First-principles data

At the detailed balance with unit sticking on r2SCAN+rVV10//rev-vdW-DF2 level, Al(CH$_2$CHCH$_2$)Cl$_2$(ads) on CoAl(110) with Al/Co termination (remark: the same calculation in rev-vdW-DF2 missed its lab check on binding energies; some starts fell apart, so it may be short-lived; the slab's lower magnetic state isn't used) shows a log10 of the desorption rate constant in s⁻¹ (200 °C) of -15.5, a log10 of the desorption rate constant in s⁻¹ (300 °C) of -9.5 and a log10 of the desorption rate constant in s⁻¹ (400 °C) of -5.4. At the r2SCAN+rVV10 level, an MFM capacitor of tetragonal (P4mm) KNbO$_3$ (001) with its Ir-terminated IrAl(001) top and bottom electrodes shorted (17 cation planes thick, ending in KO, CsCl-type IrAl strained to fit the film, abrupt single-domain model, planes counted from the interface that the polarization points away from) (remark: not checked against measurements; the electrode is strained by up to 6.1%) shows an out-of-plane polar cation-anion offset in cation plane 1 of 0.42 Å, an out-of-plane polar cation-anion offset in cation plane 2 of 0.06 Å, an out-of-plane polar cation-anion offset in cation plane 3 of 0.10 Å, an out-of-plane polar cation-anion offset in cation plane 4 of 0.11 Å, an out-of-plane polar cation-anion offset in cation plane 5 of 0.07 Å and an out-of-plane polar cation-anion offset in cation plane 6 of 0.11 Å.